{"compound": "α-quartz GeO₂", "space_group": "P3₁21", "system": "substitutional Mg impurity at the Ge site (Mg(Ge)), charge -1, spin 1/2, about C2 symmetry, nucleus: Ge with 4 O at 1.74 to 1.76 Å, 1.74 Å from the atom with the most spin, mean of 2 alike", "method": "r2SCAN on HSE06 geometries", "nuclear quadrupole coupling constant CQ of ⁷³Ge [MHz]": 19.8, "site spin magnetisation (Voronoi-cell integration) [electrons]": -0.005}